Simulation summary

Crystal  Symmetry  System  Functional  Result
TiNbGa2  P4/mmm  -  AM05  density of states within about 0.2 eV of the Fermi level 0.508 states/eV per atom; mean Fermi velocity 4.980 10⁵ m/s
HfN3Sc2  P-3m1  -  mTASK  density of states within about 0.2 eV of the Fermi level 0.156 states/eV per atom
C4Ru2TiW  Pmm2  -  r2SCAN  density of states within about 0.2 eV of the Fermi level 0.260 states/eV per atom
Ti2InN  R3m  -  rSCAN  density of states within about 0.2 eV of the Fermi level 0.561 states/eV per atom; mean Fermi velocity 2.813 10⁵ m/s
Al6IrSi2  P-62m  -  rVV10  density of states within about 0.2 eV of the Fermi level 0.207 states/eV per atom
Al3Bi4Ga2P  R3m  in the Ga2Al3PSb4 lattice  r2SCAN  density of states within about 0.2 eV of the Fermi level 0.030 states/eV per atom
BiCsNa2  Pmmn  -1.5% [010] uniaxial strain  rVV10  density of states within about 0.2 eV of the Fermi level 0.163 states/eV per atom; energy relative to the unstrained cell 0.299 meV/atom; uniaxial stress, positive in tension -0.114 GPa
IrMgNbNi  F-43m  -  HSE06  density of states within about 0.2 eV of the Fermi level 0.544 states/eV per atom; mean Fermi velocity 4.557 10⁵ m/s
Ga3IrLa  I4mm  -  mBEEF  density of states within about 0.2 eV of the Fermi level 0.567 states/eV per atom
CSiTi2  P4/mmm  +1% [100] uniaxial strain  AM05  density of states within about 0.2 eV of the Fermi level 0.224 states/eV per atom; mean Fermi velocity 3.253 10⁵ m/s
C4SiTaZr2  P3m1  (11-20) biaxial strain, ε = +3%  v2-sregTM  density of states within about 0.2 eV of the Fermi level 0.412 states/eV per atom
CuPd2Sn  I4/mmm  (010) biaxial strain, ε = -1.5%  WC  density of states within about 0.2 eV of the Fermi level 0.411 states/eV per atom; mean Fermi velocity 7.550 10⁵ m/s
NTaTi3  Pm-3m  -  LDA (VWN)  density of states within about 0.2 eV of the Fermi level 0.578 states/eV per atom
metallic silver (Ag)  Fm-3m  (110) biaxial strain, ε = -0.75%  HSE06  density of states within about 0.2 eV of the Fermi level 0.232 states/eV per atom; mean Fermi velocity 16.27 10⁵ m/s
Cr4Zn  I4/m  -  PBEsol  density of states within about 0.2 eV of the Fermi level 0.847 states/eV per atom; shear modulus (Hill average) 83.46 GPa; Young's modulus (Hill average) 223.9 GPa; elastic constant C11 341.6 GPa; elastic constant C12 179.0 GPa; elastic constant C13 173.7 GPa
AuCoCu  P3m1  -  MS-B86bl  density of states within about 0.2 eV of the Fermi level 0.666 states/eV per atom; mean Fermi velocity 4.455 10⁵ m/s; spin polarisation near the Fermi level -53.08 %; largest spin moment on one atom 1.801 μB
Ba2O6ScSn  Fm-3m  -  LAK  density of states within about 0.2 eV of the Fermi level 0.761 states/eV per atom
C3SiTaV  P3m1  -  HSE06  density of states within about 0.2 eV of the Fermi level 0.227 states/eV per atom; shear modulus (Hill average) 93.98 GPa; Young's modulus (Hill average) 247.3 GPa; elastic constant C11 404.1 GPa; elastic constant C12 149.5 GPa; elastic constant C13 122.7 GPa
AlCaPt2Ti  I-4m2  -  SCAN  density of states within about 0.2 eV of the Fermi level 0.790 states/eV per atom
Au2HfZn  Fm-3m  -  rVV10  density of states within about 0.2 eV of the Fermi level 0.443 states/eV per atom; mean Fermi velocity 7.071 10⁵ m/s
ZrTiPd  P4/nmm  -  BLYP  density of states within about 0.2 eV of the Fermi level 0.987 states/eV per atom
GaNi4Sc  Cmmm  -  r2SCAN  density of states within about 0.2 eV of the Fermi level 0.585 states/eV per atom
NbS3TeV  P3m1  -  SCAN+rVV10  density of states within about 0.2 eV of the Fermi level 0.493 states/eV per atom; spin polarisation near the Fermi level 7.25 %; largest spin moment on one atom 0.952 μB
Al2PtTi  P4/mmm  -  mBEEF  density of states within about 0.2 eV of the Fermi level 0.473 states/eV per atom; mean Fermi velocity 5.075 10⁵ m/s